1. cubic Pt4SrGe12 [Im-3, #204]: r²SCAN B0 111 GPa
2. monoclinic K2Rb3IO6 [C2/m, #12]: r²SCAN DOS effective mass md* of the conduction band 0.48 m_0, CB effective density of states at room temperature 8.4e+18 cm⁻³, gap to the next-higher conduction band 3.07 eV, hole mass 9.9 m_0, density-of-states mass md* for holes 23 m_0, effective density of states at the valence band edge at room temperature 2.8e+21 cm⁻³
3. monoclinic FeN2F2 [C2/m, #12]: r2SCAN+rVV10 shifted to the HSE06 gap index of refraction at 589 nm along a principal axis tilted 29° from a 1.44, refractive index n at 24° from [010] (λ = 589 nm) 1.45, principal index of refraction at λ = 589 nm with vibration direction 7° from c 1.55
4. alpha-FeLiPO4: r2SCAN+U mean atoms-in-molecules (AIM) charge on Li 0.92 e, mean atoms-in-molecules (AIM) charge on Fe 1.50 e, mean atoms-in-molecules (AIM) charge on P 3.85 e, mean atoms-in-molecules (AIM) charge on O -1.57 e